MnNi6CuH2 (space group Fm-3m)
functional: DFT-r2SCAN
atomic volume: 9.2 Å³ per atom

Fe2Co3NiSi2 (space group P-4m2)
functional: DFT-r2SCAN
atomic volume: 11.0 Å³ per atom